Relaxed structures from a DFT study of the aqueous cleavage of the Si-Ge bond of Si(GeH3)(OH)F-GeH3 (a cluster model of SiGe) by HF; 3 further explicit waters

They can include metastable forms and fragments. Learned potentials proposed many of the starting structures.

The reactants' complex (2 F, 2 Ge, 14 H, 4 O and 1 Si atoms, singlet), relaxed in B3LYP-D4 in a continuum of water:
23
pbc="F F F"
O 0.322 0.989 -1.229
Si 1.558 0.114 -0.585
F 2.953 0.744 -1.178
Ge 1.651 0.325 1.803
Ge 1.393 -2.132 -1.397
F -2.326 1.223 1.77
O -1.938 -0.511 -1.796
O -2.095 -0.979 0.83
O -0.767 2.87 0.252
H -1.679 -1.274 -2.337
H 0.472 -0.447 2.428
H 2.965 -0.28 2.337
H 1.569 1.8 2.244
H 1.062 -2.152 -2.903
H 0.273 -2.864 -0.634
H 2.718 -2.885 -1.166
H -0.064 1.748 -0.691
H -2.04 -0.887 -0.165
H -1.132 0.052 -1.748
H -1.245 -1.359 1.109
H -2.218 0.276 1.374
H -0.101 3.285 0.823
H -1.332 2.345 0.861

An intermediate (2 F, 2 Ge, 14 H, 4 O and 1 Si atoms, singlet), relaxed in B3LYP-D4 in a continuum of water:
23
pbc="F F F"
O -0.482 -1.558 0.337
Si -1.329 -0.185 -0.244
F -0.977 0.6 1.307
Ge -0.031 1.448 -1.436
Ge -3.692 -0.014 0.15
F -1.664 -1.022 -1.751
O 1.933 -1.213 1.152
O 3.283 -0.628 -0.966
O 1.433 0.949 2.425
H 0.976 -1.406 0.836
H 1.017 0.764 -2.358
H -0.903 2.309 -2.382
H 0.756 2.436 -0.54
H -4.356 -1.415 0.176
H -4.396 0.763 -0.991
H -4.085 0.69 1.471
H 3.6 -1.409 -1.45
H 1.855 -0.34 1.691
H 2.482 -1.005 0.315
H -0.504 -2.301 -0.287
H 2.68 -0.177 -1.583
H 0.518 0.988 2.061
H 1.887 1.728 2.066

An intermediate (2 F, 2 Ge, 14 H, 4 O and 1 Si atoms, singlet), relaxed in B3LYP-D4 in a continuum of water:
23
pbc="F F F"
O 0.989 0.024 0.547
Si 1.407 1.334 1.399
F 2.947 1.192 1.878
Ge 1.053 3.361 0.214
Ge 0.488 -2.914 1.629
F 0.609 1.324 2.807
O -0.298 -0.164 -1.708
O -1.375 -2.481 -1.568
O -2.08 1.692 -1.71
H 0.229 -0.059 -0.851
H 1.768 4.513 0.935
H 1.602 3.202 -1.212
H -0.459 3.637 0.165
H -0.457 -3.767 0.653
H 1.584 -4.052 1.805
H -0.332 -3.242 2.951
H -1.123 -3.059 -2.307
H -0.738 -1.096 -1.676
H -1.029 0.554 -1.704
H -1.024 -2.926 -0.766
H 0.879 -0.943 0.97
H -1.743 2.444 -1.193
H -2.899 1.428 -1.26

An intermediate (2 F, 2 Ge, 14 H, 4 O and 1 Si atoms, singlet), relaxed in B3LYP-D4 in a continuum of water:
23
pbc="F F F"
O -0.489 -0.581 0.856
Si -1.466 -1.029 -1.019
F -2.286 -1.523 -2.41
Ge -3.227 0.281 -0.07
Ge 0.483 -0.139 -2.09
F -1.299 -2.558 -0.441
O 3 0.632 1.386
O 1.831 -1.847 1.347
O 0.54 1.939 1.1
H -0.199 0.358 0.972
H -4.345 0.575 -1.094
H -3.858 -0.465 1.127
H -2.686 1.628 0.453
H 0.614 1.368 -1.787
H 0.421 -0.307 -3.625
H 1.765 -0.829 -1.581
H 2.359 -1.009 1.335
H 3.552 0.827 0.614
H 2.189 1.174 1.264
H 2.117 -2.334 0.559
H 0.33 -1.125 1.032
H 0.233 2.536 1.801
H 0.421 2.43 0.271
